## non-crystalline Fe0.66B0.24Si0.1
DFT (r2SCAN) results
remark: a learned potential made the glass
isochoric specific heat capacity from harmonic phonons at 100 K: 0.227 J/(g K)
isochoric specific heat capacity from harmonic phonons at 150 K: 0.340 J/(g K)
isochoric specific heat capacity from harmonic phonons at 200 K: 0.413 J/(g K)
isochoric specific heat capacity from harmonic phonons at 250 K: 0.460 J/(g K)
isochoric specific heat capacity from harmonic phonons at 300 K: 0.492 J/(g K)
isochoric specific heat capacity from harmonic phonons at 400 K: 0.529 J/(g K)

## glassy silicon strontium oxynitride (Sr/(Si+Sr) = 0.4, N/(N+O) = 0.37)
a learned potential results
mass density (ρ): 3.534 g/cm^3
number density of atoms: 68.985 atoms/nm³
average cation coordination: 5.157